First-principles data

We ran PBEsol with spin–orbit coupling on full-Heusler MgPd2Sb and found that its Tc (μ* = 0.10) is 2.6 K and its Tc (μ* = 0.16) is 1.3 K. We ran PBEsol with spin–orbit coupling on CoSbTe (Pmn2_1) and found that its Tc (μ* = 0.10) is 0.00 K and its Tc (μ* = 0.16) is 0.00 K. When LuPtIn (P-62m) is calculated with r²SCAN, the Tc (μ* = 0.10) is 1.4 K and the Tc (μ* = 0.16) is 0.43 K. We ran r²SCAN on Cu2AlS3 (Imm2) and found that its Tc (μ* = 0.10) is 0.00 K and its Tc (μ* = 0.16) is 0.00 K. We ran r²SCAN on ScRhSi2 (Pnma) and found that its Tc (μ* = 0.10) is 0.00 K and its Tc (μ* = 0.16) is 0.00 K. We ran r²SCAN on CaNiCu2 (R-3m) and found that its Tc (μ* = 0.10) is 0.00 K and its Tc (μ* = 0.16) is 0.00 K. We ran r²SCAN on 3R-CaSi2 (R-3m) and found that its Tc (μ* = 0.10) is 0.00 K and its Tc (μ* = 0.16) is 0.00 K. When BaRuIrGe2 (I-4m2) is calculated with r²SCAN, the Tc (μ* = 0.10) is 0.00 K and the Tc (μ* = 0.16) is 0.00 K. We ran r²SCAN on AlB2-type VB2 (P6/mmm) and found that its Tc (μ* = 0.10) is 0.36 K and its Tc (μ* = 0.16) is 0.00 K. When CaNiIn2 (Cmcm) is calculated with r²SCAN, the Tc (μ* = 0.10) is 0.00 K and the Tc (μ* = 0.16) is 0.00 K. When YCuIn (P-62m) is calculated with r²SCAN, the Tc (μ* = 0.10) is 0.00 K and the Tc (μ* = 0.16) is 0.00 K. We ran r²SCAN on Y6MgAl5 (Cmmm) and found that its Tc (μ* = 0.10) is 0.00 K and its Tc (μ* = 0.16) is 0.00 K.